Calculated properties

We ran DD-PBE0 on HSE06 geometries on a Pt–C defect pair (Pt_{Si}–Cᵢ) in silicon-I (charge -1, spin 1/2, about Cs symmetry, nucleus: Si with 4 Si at 2.33 to 2.37 Å, 3.29 Å from the atom with the most spin, mean of 2 alike) (remark: the isotropic part lacks core polarization) and found that its isotropic part of the ²⁹Si hyperfine tensor is -50.7 MHz and its silicon-29 dipolar hyperfine coupling constant (A∥ − A_iso)/2 is -5.23 MHz.